compound  symmetry  case  functional  result
Ti2NbCN2  Imm2, #44  -  DFT (PBEsol)  lowest optical-branch frequency at the BZ center (negative for an imaginary mode) 194.3 cm⁻¹; electron-phonon coupling constant λ 0.600; 300 K electron mean free path 4.804 nm
VTa3CN3  P3m1, #156  -  SevenNet-l3i5 (machine-learned potential)  lowest optical-branch frequency at the BZ center (negative for an imaginary mode) 71.84 cm⁻¹
Bi3SbO4F4  Cm, #8  -  SevenNet-0+D3(BJ) (machine-learned potential)  lowest optical-branch frequency at the BZ center (negative for an imaginary mode) 42.51 cm⁻¹
Cr3Si  Pm-3n, #223  (110)-plane biaxial strain: -1.2%  hybrid DFT (HSE06)  lowest optical-branch frequency at the BZ center (negative for an imaginary mode) 225.7 cm⁻¹
Co2GaGe2  P-3m1, #164  -  PET-OMat-S (machine-learned potential)  lowest optical-branch frequency at the BZ center (negative for an imaginary mode) 132.1 cm⁻¹
wurtz-stannite Cu2CdSiSe4  -  under +2.25% shear between [100] and [001]  DFT (r2SCAN)  lowest optical-branch frequency at the BZ center (negative for an imaginary mode) 40.80 cm⁻¹
Sr3Ca3Pt3Ag2Au  C2, #5  -  PET-OMat-S (machine-learned potential)  lowest optical-branch frequency at the BZ center (negative for an imaginary mode) 49.11 cm⁻¹
SrLaIr2P2  P-3m1, #164  -  DFT (r2SCAN)  lowest optical-branch frequency at the BZ center (negative for an imaginary mode) 58.73 cm⁻¹
GaAlAsSb  Pmc21  -  PET-OMAD-S (machine-learned potential)  lowest optical-branch frequency at the BZ center (negative for an imaginary mode) 47.52 cm⁻¹; directionally averaged lattice thermal conductivity κL at 300 K 22.30 W/(m K); average lattice thermal conductivity of the isotopically pure crystal at 300 K 22.61 W/(m K)
MgHgS2  R-3m, #166  -  SG4  lowest optical-branch frequency at the BZ center (negative for an imaginary mode) 80.89 cm⁻¹; mean electronic dielectric constant ε∞ 6.035; directionally averaged long-wavelength refractive index 2.457; birefringence (ne − no) 0.902
Ti2SnAsTe2  P-4m2, #115  -  r2SCAN+D3(BJ)  lowest optical-branch frequency at the BZ center (negative for an imaginary mode) 76.08 cm⁻¹
CdI2-type SiS2  P-3m1, #164  -  HSE06+D3  lowest optical-branch frequency at the BZ center (negative for an imaginary mode) 242.3 cm⁻¹
K3InBr4  I4/mmm, #139  (001)-plane biaxial strain: +2.4%  DFT (r2SCAN)  lowest optical-branch frequency at the BZ center (negative for an imaginary mode) -31.83 cm⁻¹; mean electronic dielectric constant ε∞ 3.087; directionally averaged long-wavelength refractive index 1.757
Sc2InGaO6  P-3m1, #164  -  DFT (r2SCAN)  lowest optical-branch frequency at the BZ center (negative for an imaginary mode) 83.44 cm⁻¹
GaAl3P3N  Amm2, #38  -  BEEF-vdW  lowest optical-branch frequency at the BZ center (negative for an imaginary mode) 43.17 cm⁻¹
SnGe2O6  Ima2, #46  -  HISS  lowest optical-branch frequency at the BZ center (negative for an imaginary mode) -76.31 cm⁻¹